{"compound": "CCHCHCHC* dissociation into CHCHCHC* and C* on Ru(101̄1)", "method": "rev-vdW-DF2", "remark": "this method missed its lab check", "E_TS − E_IS, with the adsorbed reactant as initial state [eV]": 1.35}
{"compound": "the reaction C6H6* → cyclo[CCHCHCHCHCH]* + H* on Si-terminated Mo3Si(110)", "method": "r²SCAN+rVV10//rev-vdW-DF2", "remark": "the same calculation in rev-vdW-DF2 missed its lab check", "E_TS − E_IS, with the adsorbed reactant as initial state [eV]": 1.11, "apparent activation energy relative to the gas-phase reactant [eV]": 0.53}
{"compound": "reaction Ir(EtCp)(cod)* → Ir(EtCp)* + cod* on Ir(111) precovered with 7.4 O per nm²", "system": "1.61 nm² cell, cod: 1,5-cyclooctadiene", "method": "rev-vdW-DF2", "remark": "this method missed its lab check on clean surfaces' barriers; includes a transfer of charge that depends on the cell, and is probably overstated; DFT didn't follow the whole path", "E_TS − E_IS, with the adsorbed reactant as initial state [eV]": 1.87}
{"compound": "the reaction SiH4* → SiH3* + H* on Si-terminated PtSi(011) (axes b < a < c)", "method": "optB88-vdW//rev-vdW-DF2", "remark": "the same calculation in rev-vdW-DF2 missed its lab check", "E_TS − E_IS, with the adsorbed reactant as initial state [eV]": 0.49, "apparent activation energy relative to the gas-phase reactant [eV]": 0.21}
{"compound": "the reaction CH2NH* → CH2* + NH* on Al/Ir-terminated IrAl(110)", "method": "r²SCAN+rVV10//rev-vdW-DF2", "remark": "the same calculation in rev-vdW-DF2 missed its lab check", "E_TS − E_IS, with the adsorbed reactant as initial state [eV]": 0.97, "apparent activation energy relative to the gas-phase reactant [eV]": -0.90}
{"compound": "fragmentation of adsorbed SiH₃N(CH₃)₂ into N(CH₃)₂ and SiH₃ adspecies on Si-terminated TiSi₂(111), Strukturbericht C54", "method": "RPBE//rev-vdW-DF2", "remark": "only an estimate, as no saddle converged", "E_TS − E_IS, with the adsorbed reactant as initial state [eV]": 0.34, "apparent activation energy relative to the gas-phase reactant [eV]": 0.33}
{"compound": "the reaction CH3C(O)CHC(CH2)O* → CH3C(O)CHC(CH)O* + H* on Si-terminated CoSi2(111)", "method": "optB88-vdW//rev-vdW-DF2", "remark": "the same calculation in rev-vdW-DF2 missed its lab check; the surface itself rearranges", "E_TS − E_IS, with the adsorbed reactant as initial state [eV]": 0.91}
{"compound": "dissociation of adsorbed cyclo[CH(O)CHCHCHCH] into adsorbed Cp and O on Mo(110)", "method": "r²SCAN+rVV10//rev-vdW-DF2", "remark": "the same calculation in rev-vdW-DF2 missed its lab check", "E_TS − E_IS, with the adsorbed reactant as initial state [eV]": 0.23}
{"compound": "dissociation of adsorbed CH₃NH₂ into adsorbed CH₂NH₂ and H on the Al/Ni-terminated NiAl(110) surface", "method": "r²SCAN+rVV10//rev-vdW-DF2", "remark": "the same calculation in rev-vdW-DF2 missed its lab check", "E_TS − E_IS, with the adsorbed reactant as initial state [eV]": 1.37, "apparent activation energy relative to the gas-phase reactant [eV]": 0.18}
{"compound": "reaction Hf(N(CH3)2)2(NH3)* → Hf(N(CH3)2)(NH3)* + N(CH3)2* on Hf/N-terminated HfN(100)", "method": "RPBE//rev-vdW-DF2", "remark": "the program warned about an electronic state", "E_TS − E_IS, with the adsorbed reactant as initial state [eV]": 1.29}
{"compound": "reaction Ru(acac)2(CO)2* → Ru(acac)2(CO)* + CO* on Al-terminated RuAl(100)", "system": "acac: acetylacetonate", "method": "rev-vdW-DF2", "remark": "this method missed its lab check; the barrier may be far too high, as the path may not begin at the reactant's lowest pose", "E_TS − E_IS, with the adsorbed reactant as initial state [eV]": 1.87, "apparent activation energy relative to the gas-phase reactant [eV]": -2.20}
{"compound": "SiHN(C(CH₃)(NCH₃))(CH₃)* → SiN(C(CH₃)(NCH₃))(CH₃)* + H* on the Co(0001) surface", "method": "r²SCAN+rVV10//rev-vdW-DF2", "remark": "the same calculation in rev-vdW-DF2 missed its lab check", "E_TS − E_IS, with the adsorbed reactant as initial state [eV]": 0.49}
{"compound": "dissociation of adsorbed CH₂C(O)CH₂O into adsorbed CH₂C(O)CHO and H on Cu(111)", "method": "optB88-vdW//rev-vdW-DF2", "remark": "the same calculation in rev-vdW-DF2 missed its lab check", "E_TS − E_IS, with the adsorbed reactant as initial state [eV]": 1.09}
{"compound": "elementary step CHCHCC* → CHCHC* + C* on the Mo/N termination of β-Mo₂N(001)", "method": "rev-vdW-DF2", "remark": "this method missed its lab check; a much lower path may exist", "E_TS − E_IS, with the adsorbed reactant as initial state [eV]": 1.24}
{"compound": "dissociation of adsorbed Ti(NH₃)Br₃ into adsorbed Ti(NH₂)Br₃ and H on the N/Ti-terminated TiN(100) surface", "method": "RPBE//rev-vdW-DF2", "E_TS − E_IS, with the adsorbed reactant as initial state [eV]": 0.61}
{"compound": "reaction Cu(acac)2* → Cu(acac)* + acac* on Al-terminated θ-CuAl2(001) precovered with 5.5 CH3 per nm²", "system": "1.83 nm² cell, acac: acetylacetonate", "method": "RPBE//rev-vdW-DF2", "remark": "a bond is so stretched that an adsorbate may be little more than its pieces; the layer rearranges into a higher form than its reference, and a lower one may exist; the saddle has no imaginary mode on a rigid slab; the surface itself rearranges; the reactant is unbound in this method, so this means little", "E_TS − E_IS, with the adsorbed reactant as initial state [eV]": 0.48}
{"compound": "SiH₃CH₂CHCH₂(ads) → SiH₂CH₂CHCH₂(ads) + H(ads) on Si-terminated NiSi₂(111)", "method": "optB88-vdW//rev-vdW-DF2", "remark": "the same calculation in rev-vdW-DF2 missed its lab check", "E_TS − E_IS, with the adsorbed reactant as initial state [eV]": 0.81, "apparent activation energy relative to the gas-phase reactant [eV]": -0.30}
{"compound": "SiCl₂N(C(CH₃)(NCH(CH₃)₂))(CH(CH₃)₂)* dissociation to SiCl₂* + iPr-MeAMD* over the nickel-terminated (100) facet of δ-Ni₂Si (lattice constants b < a < c)", "system": "iPr-amd: N,N'-diisopropylacetamidinate", "method": "optB88-vdW//rev-vdW-DF2", "remark": "the same calculation in rev-vdW-DF2 missed its lab check", "E_TS − E_IS, with the adsorbed reactant as initial state [eV]": 0.52}
{"compound": "SiHOC(CH₃)(CHC(CH₃)(O))(ads) → acac(ads) + SiH(ads) on NiSi(111) (Ni/Si-terminated)", "system": "acac: acetylacetonate", "method": "optB88-vdW//rev-vdW-DF2", "remark": "the same calculation in rev-vdW-DF2 missed its lab check", "E_TS − E_IS, with the adsorbed reactant as initial state [eV]": 0.64}
{"compound": "the reaction CCC* → C2* + C* on Al-terminated Al3Ta(110)", "method": "rev-vdW-DF2", "remark": "this method missed its lab check; the surface itself rearranges", "E_TS − E_IS, with the adsorbed reactant as initial state [eV]": 2.90}
{"compound": "the reaction CH3NHC* → CH2NHC* + H* on Ni(111)", "method": "rev-vdW-DF2", "remark": "this method missed its lab check", "E_TS − E_IS, with the adsorbed reactant as initial state [eV]": 1.25}
{"compound": "dissociation of adsorbed CH₂CHCO into adsorbed CH₂CCO and H on Rh(111)", "method": "RPBE//rev-vdW-DF2", "E_TS − E_IS, with the adsorbed reactant as initial state [eV]": 0.73}
{"compound": "the reaction CH* → C* + H* on Si-terminated tetragonal WSi2(112)", "method": "optB88-vdW//rev-vdW-DF2", "remark": "the same calculation in rev-vdW-DF2 missed its lab check; the surface itself rearranges", "E_TS − E_IS, with the adsorbed reactant as initial state [eV]": 1.91}
{"compound": "the reaction NHN* → NH* + N* on W(110)", "method": "rev-vdW-DF2", "remark": "this method missed its lab check", "E_TS − E_IS, with the adsorbed reactant as initial state [eV]": 0.18}
{"compound": "Al(C₂H₅)Cl* ⟶ Al(C₂H₅)* + Cl* at the Al-terminated (110) facet of γ-phase TiAl", "method": "optB88-vdW//rev-vdW-DF2", "remark": "the same calculation in rev-vdW-DF2 missed its lab check", "E_TS − E_IS, with the adsorbed reactant as initial state [eV]": 0.16}
{"compound": "dissociation of adsorbed CH₃ into adsorbed CH₂ and H on Pt(111)", "method": "optB88-vdW//rev-vdW-DF2", "remark": "the same calculation in rev-vdW-DF2 missed its lab check", "E_TS − E_IS, with the adsorbed reactant as initial state [eV]": 0.83}
{"compound": "reaction Si2* → 2 Si* on Si-terminated NbSi2(10-12)", "method": "rev-vdW-DF2", "remark": "this method missed its lab check; the saddle has no imaginary mode on a rigid slab", "E_TS − E_IS, with the adsorbed reactant as initial state [eV]": 0.55}
{"compound": "CH₃C(C)CH(a) → CH₃CC(a) + CH(a), Al₃Sc(111), Al/Sc termination", "method": "r²SCAN+rVV10//rev-vdW-DF2", "remark": "the same calculation in rev-vdW-DF2 missed its lab check", "E_TS − E_IS, with the adsorbed reactant as initial state [eV]": 1.33}
{"compound": "SiBr₃CH₃(ads) → SiBr₂CH₃(ads) + Br(ads) on Si-terminated TaSi₂(101̄2)", "method": "rev-vdW-DF2", "remark": "this method missed its lab check", "E_TS − E_IS, with the adsorbed reactant as initial state [eV]": 0.42, "apparent activation energy relative to the gas-phase reactant [eV]": -0.10}
{"compound": "the reaction AlClI2* → AlI2* + Cl* on Al/Co-terminated CoAl(110)", "method": "RPBE//rev-vdW-DF2", "remark": "an adsorbate has partly split", "E_TS − E_IS, with the adsorbed reactant as initial state [eV]": 1.10}
{"compound": "SiFI₃(ads) → SiI₃(ads) + F(ads) on Si-terminated IrSi(011) (axes b < a < c)", "method": "rev-vdW-DF2", "remark": "this method missed its lab check; the path may rise further; only an estimate, as no saddle converged", "E_TS − E_IS, with the adsorbed reactant as initial state [eV]": 0.14, "apparent activation energy relative to the gas-phase reactant [eV]": -0.69}